First-principles data

1. Pa₂CaS₆ (P3̄1m): r2SCAN + SOC valence spin splitting 0.00 meV, valence spin splitting coefficient α 0.00 eV Å, conduction spin splitting 0.00 meV, conduction spin splitting coefficient α 0.00 eV Å
2. Rb3Cu3P2 (R-3m): r2SCAN + SOC valence spin splitting 0.00 meV, valence spin splitting coefficient α 0.00 eV Å, conduction spin splitting 0.00 meV, conduction spin splitting coefficient α 0.00 eV Å
3. Ba2Zn3F10 (C2/m): r2SCAN + SOC valence spin splitting 0.00 meV, valence spin splitting coefficient α 0.00 eV Å, conduction spin splitting 0.00 meV, conduction spin splitting coefficient α 0.00 eV Å
4. C₁₁H₁₁BrN₂O₂S (P1̄): r2SCAN + SOC valence spin splitting 0.00 meV, valence spin splitting coefficient α 0.00 eV Å, conduction spin splitting 0.00 meV, conduction spin splitting coefficient α 0.00 eV Å
5. Rh₂CeO₅ (Pnma): r2SCAN + SOC valence spin splitting 0.00 meV, valence spin splitting coefficient α 0.00 eV Å, conduction spin splitting 0.00 meV, conduction spin splitting coefficient α 0.00 eV Å
6. CaBr4 (P-1): r2SCAN + SOC valence spin splitting 0.00 meV, valence spin splitting coefficient α 0.00 eV Å, conduction spin splitting 0.00 meV, conduction spin splitting coefficient α 0.00 eV Å
7. CuYRbCl₅ (C2/c): r2SCAN + SOC valence spin splitting 0.00 meV, valence spin splitting coefficient α 0.00 eV Å, conduction spin splitting 0.00 meV, conduction spin splitting coefficient α 0.00 eV Å
8. C₁₆H₂₂ORu (P1̄): r2SCAN + SOC valence spin splitting 0.00 meV, valence spin splitting coefficient α 0.00 eV Å, conduction spin splitting 0.00 meV, conduction spin splitting coefficient α 0.00 eV Å